DFT results

BaSnZrTiO6 (P4mm) | SevenNet-0 (machine-learned potential) | lowest zone-centre optic mode frequency (negative when imaginary): -129.6 cm⁻¹
Al2Cu2GeO6 (C2/m) | SevenNet-l3i5 (machine-learned potential) | lowest zone-centre optic mode frequency (negative when imaginary): 92.64 cm⁻¹